First-principles data

Formula & System & Functional & Remark & Result \\
\hline
a bilayer of GaSe-type Ga2SSe (Se-Ga-Ga-S from the bottom) on GaS in AbbA CbbC stacking & sites lettered from the bottom, anions in capitals, strained to a common lattice & optB86b-vdW & not checked against measurements; sensitive to the choice of valence shells & relative stacking energy (reference: AbbA BaaB) 0.78 meV per unit cell; vertical distance between the nearest atomic planes of adjacent layers 3.185 angstrom \\
bilayer of GaSe-type GaInTe2 (Te-In-Ga-Te from the bottom) on GaSe-type GaInTe2 (Te-Ga-In-Te from the bottom) in AbbA CbbC stacking & site order: bottom to top, uppercase = anion & r²SCAN+rVV10 & not checked against measurements & relative stacking energy (reference: AbbA BaaB) 4.25 meV per unit cell; vertical distance between the nearest atomic planes of adjacent layers 3.435 angstrom; interlayer shear frequency ω$_{S}$ in the rigid-layer model 11.3 1/cm; ω$_{LBM}$ (rigid layers) 19.3 1/cm \\